Calculated properties

r2SCAN meta-GGA gives a bromine substitutional on nitrogen (Br<sub>N</sub>) in BN [#216] a bromine Bader net charge at a total defect charge of +2 of -0.69 e, a bromine Bader net charge at a total defect charge of +1 of -0.66 e, a bromine Bader net charge at a total defect charge of 0 of -0.66 e and a bromine Bader net charge at a total defect charge of -1 of -0.64 e.